{"formula": "NbIrNiZn", "sg": "I-4m2", "case": "Cu substituting for Ni, 1 in 8", "xc": "MACE-MPA-0 (machine-learned potential)", "substitutional energy [eV]": 0.57}
{"formula": "Pd3IrSc2Si4", "sg": "C222", "case": "Ni_{Pd} (4-fold site), site fraction 1/9", "xc": "DFT (PBEsol)", "substitutional energy [eV]": 0.02}
{"formula": "Mn2AlB2 MAB phase", "sg": "Cmmm", "case": "W substituting for Mn, 1 in 10", "xc": "DFT (r2SCAN)", "remark": "doubtful: it includes the strain energy of another functional's geometry", "substitutional energy [eV]": 0.65}
{"formula": "In3Ag5", "sg": "P3m1", "case": "Pt_{Ag} (site 3 of 5), site fraction 1/20", "xc": "r2SCAN+rVV10", "remark": "doubtful: it includes the strain energy of another functional's geometry", "substitutional energy [eV]": 0.09}
{"formula": "GaCu8Y3", "sg": "Cm", "case": "Ta_{Y} (next to 12 Cu, 1 Ga and 3 Y), site fraction 1/9", "xc": "rev-vdW-DF2", "remark": "doubtful: it includes the strain energy of another functional's geometry", "substitutional energy [eV]": 1.96}
{"formula": "GaFe3", "sg": "Pm-3n", "case": "Co_{Fe}, site fraction 1/24", "xc": "DFT (PBEsol)", "substitutional energy [eV]": -0.02}
{"formula": "AgPt6W", "sg": "P4/mmm", "case": "Mg_{Ag}, site fraction 1/4", "xc": "MS-PBEl", "remark": "doubtful: it includes the strain energy of another functional's geometry", "substitutional energy [eV]": -2.44}
{"formula": "rock salt GaN", "sg": "Fm-3m", "case": "Pt_{Ga}, site fraction 1/27", "xc": "rev-vdW-DF2", "remark": "doubtful: it includes the strain energy of another functional's geometry", "substitutional energy [eV]": 2.49}
{"formula": "cubic Hf3N4", "sg": "I-43d", "case": "Pt substituting for Hf, 1 in 12", "xc": "MACE-MPA-0 (machine-learned potential)", "substitutional energy [eV]": 7.18}
{"formula": "SnAu3Sc4", "sg": "R-3m", "case": "Ge_{Sn}, site fraction 1/4", "xc": "MS-B86bl", "remark": "doubtful: it includes the strain energy of another functional's geometry", "substitutional energy [eV]": -0.30}
{"formula": "Nb2C", "sg": "P-3m1", "case": "Fe substituting for Nb, 1 in 18", "xc": "hybrid DFT (HSE06)", "substitutional energy [eV]": 3.73}
{"formula": "hexagonal TiB2", "case": "Cd_{Ti}, site fraction 1/8", "xc": "LAK", "remark": "doubtful: it includes the strain energy of another functional's geometry", "substitutional energy [eV]": 6.87}
{"formula": "wurtzite-derived MgGeN2", "case": "Bi_{Ge}, site fraction 1/8", "xc": "SCAN+rVV10", "remark": "doubtful: it includes the strain energy of another functional's geometry", "substitutional energy [eV]": 4.58}
{"formula": "NiAs-type TiSe", "case": "Ca_{Ti}, site fraction 1/18", "xc": "DFT (PBEsol)", "substitutional energy [eV]": 0.19}
{"formula": "delafossite AlAgO2", "sg": "R-3m", "case": "As_{Al}, site fraction 1/16", "xc": "DFT (PBEsol)", "substitutional energy [eV]": 6.31}
{"formula": "AlGa5Sb6", "sg": "Pmm2", "case": "Sn_{Ga} (site 2 of 3), site fraction 1/10", "xc": "rVV10", "remark": "doubtful: it includes the strain energy of another functional's geometry", "substitutional energy [eV]": 0.51}
{"formula": "CaGeP2O8", "sg": "C2/c", "case": "Bi_{Ge}, site fraction 1/4", "xc": "DFT (r2SCAN)", "substitutional energy [eV]": 3.59}
{"formula": "IrTaSi", "sg": "Pnma", "case": "W_{Ta}, site fraction 1/8", "xc": "MACE-MPA-0 (machine-learned potential)", "substitutional energy [eV]": 1.27}
{"formula": "Ta2Si", "sg": "I4/mcm", "case": "Ir_{Si}, site fraction 1/8", "xc": "DFT (PBEsol)", "substitutional energy [eV]": 0.53}
{"formula": "Ni5Si2", "sg": "P2/m", "case": "Au_{Ni} (11-fold site), site fraction 1/20", "xc": "optB86b-vdW", "remark": "doubtful: it includes the strain energy of another functional's geometry", "substitutional energy [eV]": 1.11}
{"formula": "AlN", "sg": "F-43m", "case": "Sb_{Al}, site fraction 1/27", "xc": "TM", "remark": "doubtful: it includes the strain energy of another functional's geometry", "substitutional energy [eV]": 7.06}
{"formula": "Ti5MgN6", "sg": "C2/m", "case": "Zr_{Ti} (site 3 of 3), site fraction 1/15", "xc": "hybrid DFT (HSE06)", "remark": "doubtful: it includes the strain energy of another functional's geometry", "substitutional energy [eV]": 0.51}
{"formula": "Pt2RbSe3", "sg": "R-3m", "case": "Br_{Se}, site fraction 1/12", "xc": "vdW-DF-C09", "remark": "doubtful: it includes the strain energy of another functional's geometry", "substitutional energy [eV]": 0.31}
{"formula": "Sr3Ag2Zn2P4", "sg": "P-3m1", "case": "Se substituting for P (4-fold site), 1 in 16", "xc": "DFT (PBEsol)", "substitutional energy [eV]": -0.39}
{"formula": "AgSbS2", "sg": "P-1", "case": "Mn_{Ag} (2-fold site), site fraction 1/8", "xc": "WC", "remark": "doubtful: it includes the strain energy of another functional's geometry", "substitutional energy [eV]": 0.16}
{"formula": "In2ZrSc9", "sg": "P4/mmm", "case": "Hf_{Sc} (site 1 of 4), site fraction 1/18", "xc": "DFT (r2SCAN)", "substitutional energy [eV]": 0.01}
{"formula": "Pt2Sc2Ba", "sg": "I4/mmm", "case": "Ti_{Sc}, site fraction 1/10", "xc": "PET-OMAD-S (machine-learned potential)", "substitutional energy [eV]": 0.76}
{"formula": "Al8YCa3", "sg": "P3m1", "case": "Na_{Ca} (next to 12 Al and 4 Ca), site fraction 1/9", "xc": "DFT (PBEsol)", "substitutional energy [eV]": 1.05}
{"formula": "PdMoTi2", "sg": "P4/mmm", "case": "vanadium-on-Mo substitution, site fraction 1/8", "xc": "hybrid DFT (HSE06)", "substitutional energy [eV]": 0.42}
{"formula": "GaRu2La5", "sg": "Fmmm", "case": "Ca_{La} (site 1 of 3), site fraction 1/20", "xc": "MS-B86bl", "remark": "doubtful: it includes the strain energy of another functional's geometry", "substitutional energy [eV]": 0.57}
{"formula": "TaAlC2", "sg": "P3m1", "case": "Ga_{Al}, site fraction 1/9", "xc": "DFT (r2SCAN)", "substitutional energy [eV]": 1.57}
{"formula": "Ca3Sb2S4Te2", "sg": "R-3m", "case": "P_{S} (next to 3 Ca and 3 Sb), site fraction 1/16", "xc": "r2SCAN+D3(BJ)", "substitutional energy [eV]": 2.13}